Computed values

ωB97M-V//PBE0-D3(BJ) run on gas-phase reaction WO2Br2 + SiH4 → WO2HBr + SiH3Br (remark: not checked against measurements) finished: reaction enthalpy at 298 K = 42.2 kJ/mol, Gibbs energy of reaction at 298 K and 1 bar = 35 kJ/mol, Gibbs energy of reaction at 500 K and 1 bar = 29 kJ/mol, Gibbs energy of reaction at 700 K and 1 bar = 23 kJ/mol
r2SCAN + T-matrix and Boltzmann transport run on diamond-cubic Ge (space group Fd-3m), Li on Ge's site, charge -1, 2 unpaired electrons, no free-carrier scattering (remark: this method missed its lab check on dopants that give free carriers; leaves out scattering by the defect's spin or reorientation; rough, as its electronic state depends on the k-points; rough, as an atom is too loosely held to be harmonic) finished: threshold defect concentration (lowering the lattice thermal conductivity at 300 K by 10%) = 3.1e+18 cm⁻³, threshold defect concentration (lowering the lattice thermal conductivity at 300 K by 50%) = 5.5e+19 cm⁻³
r2SCAN ΔSCF on r2SCAN+rVV10 geometries run on a-SiO2 (4.1 OH/nm²), Cl atom (in C3H8ClOSi; bonded to Si; accepting an H bond from O) of the adsorbed product of the step O-Si(nPr)Cl2* + H2O → O-Si(nPr)Cl(OH)* + HCl (earlier: Si(nPr)Cl3 binds at O-H and loses Cl as HCl), coverage 0.69 per nm² (remark: not checked against measurements; one small patch, and a learned potential made the glass; the surface is metastable, as it has a lower form; the product may have lower forms) finished: core-level Cl 2p3/2 binding-energy shift (relative to Cl bonded to Si in gaseous Si(nPr)Cl3) = -0.57 eV, initial-state part of the Cl 2p3/2 shift (relative to Cl bonded to Si in gaseous Si(nPr)Cl3) = 0.12 eV, final-state (screening) part of the Cl 2p3/2 shift (relative to Cl bonded to Si in gaseous Si(nPr)Cl3) = -0.69 eV
r2SCAN meta-GGA run on Al3Sc (space group Pm-3m), Al on Sc's site paired with one Sc vacancy (remark: this method missed its lab check on diffusion in compounds) finished: migration barrier = 3.61 eV, activation energy of diffusion, formation plus migration (stoichiometric crystal at 300 °C) = 6.69 eV, migration barrier counted from the lowest metastable state on its path = 2.22 eV
a collision-limit estimate on CCSD(T)//PBE0-D3(BJ) run on gas-phase reaction Zr(OH) → Zr + OH (remark: not checked against measurements; spin-orbit coupling is treated only roughly; a ground state's spin is unsure) finished: log10 of an upper bound on the high-pressure rate constant in s⁻¹ (200 °C) = -40.3, log10 of an upper bound on the high-pressure rate constant in s⁻¹ (300 °C) = -30.5, log10 of an upper bound on the high-pressure rate constant in s⁻¹ (400 °C) = -23.6
RPBE//r2SCAN+rVV10 run on Cl-covered Si(001)-2×1, reaction SiH4(g) + Cl* → SiH3* + HCl(g) (exchange with a surface group; the two bonds swap partners) at a surface Si atom, 2.36 nm² cell (remark: not checked against measurements; other bonds change too) finished: activation barrier (from the adsorbed state) = 2.51 eV, transition-state energy (relative to the separated reactants) = 2.63 eV, reverse barrier (from the adsorbed products) = 1.06 eV
r2SCAN+rVV10 on rescaled rev-vdW-DF2 geometries run on C in place of one W atom 2.2 Å below the W(110) surface, C relaxes off the site (remark: the same calculation in rev-vdW-DF2 missed its lab check on pure metals) finished: substitution energy (C taken from gaseous CH4 minus 2 H2, W returned to solid W) = 4.29 eV, segregation energy (from the like site 4.4 Å deep, negative if this site is favored) = -0.43 eV
PBEsol (partly with r2SCAN force constants) + T-matrix and Boltzmann transport run on beta-SiC, point defect Li_i, charge +1, no free-carrier scattering (remark: the same calculation in r2SCAN missed its lab check on dopants that give free carriers; the defect's scattering is probably a little low; may not be converged in the phonon mesh) finished: lattice thermal conductivity at 300 K (1e17 defects/cm³) = 483 W/(m K), lattice thermal conductivity at 300 K (1e18 defects/cm³) = 481 W/(m K), lattice thermal conductivity at 300 K (1e19 defects/cm³) = 463 W/(m K), lattice thermal conductivity at 300 K (1e20 defects/cm³) = 369 W/(m K), lattice thermal conductivity at 300 K (1e21 defects/cm³) = 210 W/(m K)
r2SCAN meta-GGA run on substitutional P on the Si sublattice at the Σ5 (210)/[001] STGB in fluorite NiSi2, substituting on the most compressed Si site, one solute atom per 1.30 nm² (remark: not checked against measurements) finished: segregation energy from a substitutional site in bulk NiSi2 (negative if bound) = -0.03 eV
rev-vdW-DF2//r2SCAN+rVV10 run on bare ZrN(100), etch step HBr(g) → Br (on 1 Zr) + H (on 1 N) (HBr splitting its H-Br bond, starting over Zr and N), 1.36 nm² cell (remark: not checked against measurements) finished: reaction energy (from the separated reactants to the product) = -1.80 eV
RPBE//r2SCAN+rVV10 run on β-Si3N4(0001) with 6.0 NH2 and 6.0 NH per nm², reaction N-SiH(NMe2)2* + NH3 → N-SiH(NH2)(NMe2)* + HNMe2 (co-reactant's ligand exchange; following N-H* + SiH(NMe2)3 → N-SiH(NMe2)2* + HNMe2; the grafted Si is bonded to one NH of the surface), 1.50 nm² cell (remark: r2SCAN+rVV10 missed its lab check on barriers) finished: activation barrier (from the adsorbed state) = 1.82 eV, transition-state energy (relative to the separated reactants) = 1.80 eV, reverse barrier (from the adsorbed products) = 1.82 eV
r2SCAN+rVV10 run on free-standing (111) slab of polar orthorhombic (Pca21) ZrO2 with 5 cation layers, polar axis c, at +1.5% biaxial strain, bare (remark: not checked against measurements) finished: mean bond length in cation layer 1 (counted from the polarization's positive face) = 2.118 Å, mean bond length in cation layer 2 (counted from the polarization's positive face) = 2.142 Å, mean bond length in cation layer 3 (counted from the polarization's positive face) = 2.141 Å, mean bond length in cation layer 4 (counted from the polarization's positive face) = 2.145 Å, mean bond length in cation layer 5 (counted from the polarization's positive face) = 2.131 Å